We ran PET-OMat-S (machine-learned potential) on the (10-11) surface of Ca5Pb3 (P63/mcm) (13.0 Å film) and found that its specific surface energy is 0.50 J m-2. When the (110) facet of C2Sc2V (C2/c, #15) (thickness t = 9.1 Å) is calculated with GGA-PBEsol, the specific surface energy is 2.39 J m-2. We ran SevenNet-0 (machine-learned potential) on the (100) facet of AlLaMgPd2 (P4/nmm, #129) (thickness t = 8.5 Å) and found that its specific surface energy is 0.83 J m-2. When the (010) facet of HRbS (P21/m, #11) (thickness t = 20.2 Å) is calculated with PET-MAD-S 1.6+D3(BJ) (machine-learned potential), the specific surface energy is 0.33 J m-2. We ran PET-OMAD-S (machine-learned potential) on the (100) facet of Rh2Sn2Sr (I4/mmm, #139) (thickness t = 6.6 Å) and found that its specific surface energy is 1.16 J m-2. When the (101) facet of Mo5W4Zr (P4/mmm, #123) (thickness t = 9.3 Å) is calculated with HSE (remark: doubtful: it includes the strain energy of another functional's geometry), the specific surface energy is 3.62 J m-2. We ran r²SCAN+rVV10 on the (100) surface of RuO2 (C2/m) (6.9 Å film) and found that its specific surface energy is 1.53 J m-2. When the (10-11) surface of Au6Cu7 (R-3m) (8.4 Å film) is calculated with r²SCAN, the specific surface energy is 1.18 J m-2. When the (10-10) facet of In2Mg6Zn (P-62m, #189) (thickness t = 21.0 Å) is calculated with mBEEF (remark: doubtful: it includes the strain energy of another functional's geometry), the specific surface energy is 0.68 J m-2. When the (100) facet of Ga3N2P (Imm2, #44) (thickness t = 10.2 Å) is calculated with PET-OMAD-S (machine-learned potential), the specific surface energy is 1.04 J m-2. When the (110) facet of N3NbZr3 (Cmcm, #63) (thickness t = 12.6 Å) is calculated with GGA-PBEsol, the specific surface energy is 3.07 J m-2. When the (11-20) facet of Co3Ir2Rh (P3m1, #156) (thickness t = 6.6 Å) is calculated with r²SCAN, the specific surface energy is 2.54 J m-2.